Bi2Sb2Se3Te3 (Cm, No. 8)
functional: HSE06@PBE
computed minimum direct band gap: 0.501 eV

MoS2, 2D form, +1% uniaxial strain in its plane, at right angles to a shortest lattice vector
functional: DFT-HSE06
computed VBM–CBM gap: 2.08 eV

ordered Sn0.125Si0.375Ge0.5 (R3m, No. 160), -3.6% biaxial strain in the (10-10) plane
functional: SevenNet-0 (machine-learned potential)
cell volume per atom: 22.7 Å3/atom

ordered Cd0.5Hg0.5Te (R3m, No. 160), +4.5% uniaxial strain along [0001]
functional: DFT-PBEsol
E_strained − E_unstrained: 11.17 meV/atom
tension-positive uniaxial stress: 2.423 GPa

rock-salt LiCl (Fm-3m, No. 225), +4.5% biaxial strain in the (110) plane
functional: DFT-PBEsol
density ρ: 2.031 g/cm3
average nearest-neighbour interatomic distance: 2.562 Å
smallest first-neighbour distance of chlorine: 2.562 Å
maximum first-shell bond length around chlorine: 2.644 Å
relative change in the (110) interplanar spacing: -2.075 %
experiment: unstrained LiCl (NaCl structure, Fm-3m): density 2.074 g/cm³

SiO2 (I4/mmm, No. 139), at 9 GPa
functional: DFT-r2SCAN
average electron effective mass: 0.63 m0
experiment: SiO2 (amorphous): electron mass 0.5 m_e (film, tunnelling effective mass, thermally grown thin oxide, Fowler-Nordheim tunnelling)

HfMn3Fe3Ge6 (P2, No. 3)
functional: DFT-PBEsol
total magnetic moment per atom: 0.74 Bohr magnetons per atom

C15 CaPd2 (Fd-3m, No. 227)
functional: DFT-r2SCAN
remark: without LO-TO splitting
highest optical phonon frequency at Γ: 250 cm^-1

PrNi2Sb2 (I4/mmm, No. 139)
functional: r²SCAN+rVV10
remark: not the ground state
cell volume per atom: 20.1 Å3/atom

TiVCN (P4/mmm, No. 123)
functional: DFT-r2SCAN
average DOS within approximately ±0.2 eV of the Fermi level: 0.519 states/eV per atom
average electron speed at the Fermi level: 4.864 10⁵ m/s

NbW2MoSe8 (Pmm2), -1.5% uniaxial strain along [001]
functional: PBE+D3(BJ)
lattice constant a: 3.329 Å
b: 12.66 Å
lattice parameter c: 5.661 Å
density ρ: 8.269 g/cm3
average nearest-neighbour interatomic distance: 2.532 Å
smallest first-neighbour distance of selenium: 2.523 Å

Ga4NP3 (P-4m2, No. 115)
functional: GFN1-xTB (tight binding)
lowest ω_opt(Γ) (< 0 if imaginary): 77.05 cm^-1

In6PAs5 (P3m1, No. 156), -1.2% biaxial strain in the (0001) plane
functional: DFT-r2SCAN
lowest ω_opt(Γ) (< 0 if imaginary): 28.81 cm^-1

cubic RuTe2
functional: AM05
lowest ω_opt(Γ) (< 0 if imaginary): 100.1 cm^-1

Sc2InAlO6 (R3, No. 146), at 6 GPa
functional: DFT-PBEsol
lowest ω_opt(Γ) (< 0 if imaginary): 172.0 cm^-1
orientationally averaged electronic relative permittivity εr,∞: 4.453
static refractive index n(0) averaged over directions: 2.110
optical anisotropy Δn (ne − no): -0.065

half-Heusler ScNiSb
functional: DFT-PBEsol
density ρ: 6.823 g/cm3
average nearest-neighbour interatomic distance: 2.612 Å
lattice constant a: 6.032 Å
⟨dNN⟩ (Sc site, 4-fold coordination): 2.612 Å
experiment: a = 6.065 Å (MgAgAs type (half-Heusler))